amorphous InGaZnO4 (cooled at 3 K/ps), O atom (neighbours Ga at 1.83 Å (which has 4 O), In at 2.07 Å (5 O), Zn at 2.31 Å (5 O); 2.54 Å from the defect) at interstitial H (charge -1; as H on metal; nearest metals Zn at 1.6 Å, Zn at 1.8 Å, Ga at 2.8 Å, Ga at 3.0 Å and In at 3.1 Å)
functional: r2SCAN
remark: not checked against measurements; a learned potential made the glass; usually not the lowest form at this charge; without the cell's charged background, about 0.2 eV higher per unit of positive charge; with the core hole its sign may differ
initial-state O 1s core-level binding energy shift relative to the O average in the defect-free film: -0.63 eV
change in the atom's initial-state O 1s binding energy on introducing the defect: -0.73 eV

amorphous In-Ga-Zn oxide (In:Ga:Zn = 5:1:6), O atom (bonded to 2 In and 2 Zn; 3.75 Å from the defect) at an O vacancy (charge +2; the missing O was bonded to 2 In and 2 Zn; nearest metals Zn at 2.0 Å, Zn at 2.4 Å, In at 2.4 Å, In at 2.7 Å and Zn at 3.0 Å)
functional: r2SCAN
remark: not checked against measurements; a learned potential made the glass; without the cell's charged background, about 0.2 eV higher per unit of positive charge; with the core hole its sign may differ
initial-state O 1s core-level binding energy shift relative to the O average in the defect-free film: -0.19 eV
change in the atom's initial-state O 1s binding energy on introducing the defect: 0.07 eV

a-In-Zn-O (cation ratio In:Zn = 1:5), O atom (bonded to 1 In and 3 Zn; 3.15 Å from the defect) at interstitial H (charge -1; as a hydroxyl; nearest metals Zn at 2.4 Å, Zn at 2.5 Å, Zn at 2.5 Å, Zn at 2.5 Å and Zn at 2.6 Å)
functional: r2SCAN
remark: not checked against measurements; a learned potential made the glass; it may ionize in a larger cell; metals trap two of the electrons, and in HSE06 such forms are almost never as stable as charge +1; without the cell's charged background, about 0.2 eV higher per unit of positive charge; with the core hole its sign may differ
initial-state O 1s core-level binding energy shift relative to the O average in the defect-free film: -0.08 eV
change in the atom's initial-state O 1s binding energy on introducing the defect: 0.20 eV

a-In-Ga-O (cation ratio In:Ga = 1:2), O atom (bonded to 1 In and 2 Ga; 2.71 Å from the defect) at an O vacancy holding one H (charge -1; as H on metal; the missing O was bonded to 4 Ga; nearest metals Ga at 1.7 Å, Ga at 2.0 Å, Ga at 2.2 Å, Ga at 2.2 Å and Ga at 3.3 Å)
functional: r2SCAN
remark: not checked against measurements; a learned potential made the glass; it may ionize in a larger cell; metals trap two of the electrons, and in HSE06 such forms are almost never as stable as charge +1; without the cell's charged background, about 0.2 eV higher per unit of positive charge; with the core hole its sign may differ
initial-state O 1s core-level binding energy shift relative to the O average in the defect-free film: 0.33 eV
change in the atom's initial-state O 1s binding energy on introducing the defect: -0.06 eV

amorphous In-Ga-Zn oxide (In:Ga:Zn = 1:3:6), O atom (bonded to 1 In and 3 Zn; 3.40 Å from the defect) at an O vacancy holding one H (charge +1; as H on metal; the missing O was bonded to 1 In, 1 Ga and 2 Zn; nearest metals Ga at 1.9 Å, Zn at 2.0 Å, Zn at 2.4 Å, In at 2.8 Å and Zn at 3.6 Å)
functional: r2SCAN
remark: not checked against measurements; a learned potential made the glass; without the cell's charged background, about 0.2 eV higher per unit of positive charge; with the core hole its sign may differ
initial-state O 1s core-level binding energy shift relative to the O average in the defect-free film: 0.61 eV
change in the atom's initial-state O 1s binding energy on introducing the defect: 0.14 eV

amorphous In-Ga-Zn oxide (In:Ga:Zn = 1:1:4), O atom (bonded to 1 In and 3 Zn; 3.08 Å from the defect) at interstitial H (charge +1; as a hydroxyl; nearest metals Zn at 2.3 Å, Ga at 2.5 Å, Zn at 2.5 Å, In at 2.6 Å and Zn at 2.9 Å)
functional: r2SCAN
remark: not checked against measurements; a learned potential made the glass; includes a lasting rearrangement of the glass; without the cell's charged background, about 0.2 eV higher per unit of positive charge; with the core hole its sign may differ
initial-state O 1s core-level binding energy shift relative to the O average in the defect-free film: 0.15 eV
change in the atom's initial-state O 1s binding energy on introducing the defect: 0.10 eV

a-In-Zn-O (cation ratio In:Zn = 1:3), O atom (neighbours Zn at 1.90 Å (which has 4 O), Zn at 1.92 Å (4 O), Zn at 2.01 Å (4 O), In at 2.36 Å (6 O); H at 2.27 Å; 2.27 Å from the defect) at interstitial H (charge -1; as H on metal; nearest metals Zn at 1.6 Å, Zn at 1.7 Å, In at 2.7 Å, Zn at 2.7 Å and In at 2.8 Å)
functional: r2SCAN
remark: not checked against measurements; a learned potential made the glass; usually not the lowest form at this charge; without the cell's charged background, about 0.2 eV higher per unit of positive charge; with the core hole its sign may differ
initial-state O 1s core-level binding energy shift relative to the O average in the defect-free film: -0.24 eV
change in the atom's initial-state O 1s binding energy on introducing the defect: -0.39 eV

In2O3 in the amorphous phase, O atom (of a hydroxyl; neighbours In at 2.18 Å (which has 6 O), In at 2.18 Å (5 O), In at 2.57 Å (6 O); H at 0.970 Å; 0.97 Å from the defect) at interstitial H (charge +1; as a hydroxyl; nearest metals In at 2.6 Å, In at 2.6 Å, In at 2.8 Å, In at 2.8 Å and In at 3.5 Å)
functional: r2SCAN
remark: not checked against measurements; a learned potential made the glass; without the cell's charged background, about 0.2 eV higher per unit of positive charge; with the core hole its sign may differ
initial-state O 1s core-level binding energy shift relative to the O average in the defect-free film: 1.56 eV
change in the atom's initial-state O 1s binding energy on introducing the defect: 1.82 eV